Within DFT-r2SCAN, Mo2V2C3 [R3m] (P = 12 GPa) is found to have a lattice parameter a of 2.930 angstrom, a unit-cell edge length c of 28.55 angstrom, a calculated density of 7.739 g cm⁻³, a mean NN distance of 2.056 angstrom, a minimum first-shell distance around V of 1.991 angstrom and a longest V–X distance (X = first-shell neighbor) of 2.079 angstrom.
Within DFT-PBEsol, Fe7Ni [Pmmm] (-1% (100) biaxial strain) is found to have a lattice parameter a of 2.843 angstrom, a unit-cell parameter b of 3.914 angstrom, a unit-cell edge length c of 7.841 angstrom, a calculated density of 8.558 g cm⁻³, a mean NN distance of 2.412 angstrom and a minimum first-shell distance around Ni of 2.419 angstrom.
Within DFT-PBEsol, Hf3Ta2WN6 [P3m1] is found to have a lattice parameter a of 2.996 angstrom, a unit-cell edge length c of 16.61 angstrom, a calculated density of 14.98 g cm⁻³ and a mean NN distance of 2.186 angstrom.
In the lab, TiNiGe (NiTiSi type, Pnma) shows a density of 7.11 g/cm³ (293 K, X-ray density, X-ray diffraction). TiNiGe [P-62m] was studied in DFT-r2SCAN, where its lattice parameter a equals 6.209 angstrom, its unit-cell edge length c equals 3.698 angstrom, its calculated density equals 7.230 g cm⁻³, its mean NN distance equals 2.460 angstrom, its minimum first-shell distance around Ni equals 2.375 angstrom and its longest Ni–X distance (X = first-shell neighbor) equals 2.941 angstrom.
Y2FeO4 [I4/mmm] (P = 6 GPa) was studied in DFT-r2SCAN, where its lattice parameter a equals 3.664 angstrom, its unit-cell edge length c equals 12.07 angstrom, its calculated density equals 6.097 g cm⁻³, its mean NN distance equals 2.010 angstrom, its minimum first-shell distance around O equals 1.832 angstrom and its longest O–X distance (X = first-shell neighbor) equals 2.215 angstrom.
MnPt7Si2 [I4/mmm] was studied in DFT-PBEsol, where its lattice parameter a equals 3.929 angstrom, its unit-cell edge length c equals 19.45 angstrom, its calculated density equals 16.33 g cm⁻³ and its mean NN distance equals 2.502 angstrom.
B7NP6 [I-4m2] (-1.5% (001) biaxial strain) was studied in DFT-r2SCAN, where its lattice parameter a equals 3.083 angstrom, its unit-cell edge length c equals 31.03 angstrom, its calculated density equals 3.102 g cm⁻³, its mean NN distance equals 1.888 angstrom, its minimum first-shell distance around B equals 1.763 angstrom and its longest B–X distance (X = first-shell neighbor) equals 1.927 angstrom.
Within DFT-r2SCAN, RbFeO6I [P312] (P = 5 GPa) is found to have a lattice parameter a of 4.969 angstrom, a unit-cell edge length c of 6.008 angstrom, a calculated density of 4.707 g cm⁻³ and a mean NN distance of 1.966 angstrom.
CoCuAl2 [I4/mmm] (uniaxial strain ∥ [110]: -2%) was studied in DFT-r2SCAN, where its lattice parameter a equals 4.013 angstrom, its unit-cell edge length c equals 11.89 angstrom, its calculated density equals 6.123 g cm⁻³, its mean NN distance equals 2.461 angstrom, its minimum first-shell distance around Al equals 2.453 angstrom and its longest Al–X distance (X = first-shell neighbor) equals 2.973 angstrom.
Ba2CuO3 [Immm] was studied in DFT-r2SCAN, where its lattice parameter a equals 3.797 angstrom, its unit-cell parameter b equals 4.117 angstrom, its unit-cell edge length c equals 13.07 angstrom, its calculated density equals 6.278 g cm⁻³, its mean NN distance equals 2.200 angstrom and its minimum first-shell distance around Cu equals 1.923 angstrom.
Hg2SnGeSb3P [P1] was studied in DFT-PBEsol, where its lattice parameter a equals 6.242 angstrom, its unit-cell parameter b equals 6.281 angstrom, its unit-cell edge length c equals 7.508 angstrom, its calculated density equals 6.814 g cm⁻³, its mean NN distance equals 2.546 angstrom and its minimum first-shell distance around Sb equals 2.651 angstrom.
Ti4FeAu3 [P4/mmm] (-1.5% (110) biaxial strain) was studied in DFT-r2SCAN, where its lattice parameter a equals 2.915 angstrom, its unit-cell edge length c equals 14.68 angstrom, its calculated density equals 11.16 g cm⁻³, its mean NN distance equals 2.698 angstrom, its minimum first-shell distance around Fe equals 2.505 angstrom and its longest Fe–X distance (X = first-shell neighbor) equals 2.562 angstrom.